First-principles data

| crystal | space group | theory | result |
|---|---|---|---|
| V3Nb2Fe3Li4O16 | P1 | r2SCAN+U | nearest neighbours (Li–O) 1.80 Å; nearest neighbours (Nb–O) 1.91 Å; nearest neighbours (V–O) 1.93 Å; nearest neighbours (Fe–O) 1.95 Å |
| C21H13BF2N2S | P-1 | r2SCAN+rVV10 | nearest neighbours (C–H) 1.08 Å; nearest neighbours (C–N) 1.34 Å; nearest neighbours (B–F) 1.39 Å; nearest neighbours (C–C) 1.39 Å; nearest neighbours (C–S) 1.72 Å |
| AgCaCl4 | I41md | r2SCAN+rVV10 | nearest neighbours (Ag–Cl) 2.46 Å; nearest neighbours (Ca–Cl) 2.70 Å |
| In2Sc | Cmmm | DFT-r2SCAN | nearest neighbours (In–In) 3.00 Å; nearest neighbours (Sc–In) 3.08 Å |
| La3Pt4Ga4 | Immm | DFT-r2SCAN | nearest neighbours (Pt–Ga) 2.62 Å; nearest neighbours (La–Pt) 3.02 Å |
| Li3PmTm2Te6 | C2/m | r2SCAN+rVV10 | nearest neighbours (Li–Te) 2.97 Å; nearest neighbours (Tm–Te) 3.04 Å; nearest neighbours (Pm–Te) 3.12 Å |
| AlGaMgO4 | Imma | DFT-r2SCAN | nearest neighbours (Ga–O) 1.85 Å; nearest neighbours (Al–O) 1.88 Å; nearest neighbours (Mg–O) 2.01 Å |
| NiAsP | P213 | DFT-r2SCAN | nearest neighbours (Ni–P) 2.28 Å; nearest neighbours (As–P) 2.31 Å |
| HgAg6F12 | R-3 | DFT-r2SCAN | nearest neighbours (Ag–F) 2.13 Å; nearest neighbours (Hg–F) 2.26 Å |
| MnPdAs | P21/m | DFT-r2SCAN | nearest neighbours (Mn–As) 2.56 Å; nearest neighbours (Pd–As) 2.59 Å |
| Ca2YAgTe4 | P2/m | r2SCAN+rVV10 | nearest neighbours (Ag–Te) 3.06 Å; nearest neighbours (Y–Te) 3.07 Å; nearest neighbours (Ca–Te) 3.13 Å |
| CuNd3SiS7 | P63 | DFT-r2SCAN | nearest neighbours (Si–S) 2.10 Å; nearest neighbours (Cu–S) 2.25 Å; nearest neighbours (Nd–S) 2.84 Å |
| K2MnCl5 | I4mm | r2SCAN+U+rVV10 | nearest neighbours (Mn–Cl) 2.30 Å; nearest neighbours (K–Cl) 3.31 Å |
| ZrPm2Cs2Se6 | C2/m | r2SCAN+rVV10 | nearest neighbours (Zr–Se) 2.73 Å; nearest neighbours (Pm–Se) 2.92 Å; nearest neighbours (Cs–Se) 3.55 Å |
| Co4La3Ge4 | C2/m | DFT-r2SCAN | nearest neighbours (Co–Ge) 2.36 Å; nearest neighbours (La–Co) 3.07 Å |
| Al2ZnIr2NiHf3 | Amm2 | DFT-r2SCAN | nearest neighbours (Ni–Al) 2.43 Å; nearest neighbours (Ni–Zn) 2.49 Å; nearest neighbours (Ir–Al) 2.71 Å; nearest neighbours (Hf–Ir) 2.74 Å |